Calculated properties

* triclinic GaHg2NaS4 in No. 1: BEEF-vdW reciprocal of the direction-averaged inverse hole effective mass 0.451 m_0
* Li2CuAsS4 in I-42m: PBEsol0 calculated lowest direct band-gap energy E_dir 2.930 eV